Calculated properties

Within DFT-HSE06, BaSr2Cd2O5 (No. 12) (remark: without LO-TO splitting) is found to have a highest-frequency Γ mode without LO–TO splitting of 436 cm⁻¹.
Ta5Cr (No. 12) (uniaxially strained by +2% along [001]) was studied in BLYP, where its DOS near E_F (about ±0.2 eV) equals 1.260 states/eV per atom.
ZrTa2C (No. 65) (+2% biaxial strain parallel to (001)) was studied in DFT (LDA), where its computed band gap E_g equals 0.00 eV.
Zn3InAlSe3S3 (No. 1) was studied in CAM-B3LYP (remark: doubtful: it includes the strain energy of another functional's geometry), where its formation energy referenced to the R3 phases of Zn3InAlSe6 and Zn3InAlS6 equals 0.570 meV atom⁻¹.